Calculated properties

Formula & Space group & Case & Method & Wavenumber of the lowest-lying optical phonon at the Brillouin zone centre (negative if imaginary) [cm^-1] \\
\hline
antiperovskite La3InO & Pm-3m & +2.25% uniaxial strain along [110], other dimensions held & DFT-HSE06 & 78.63 \\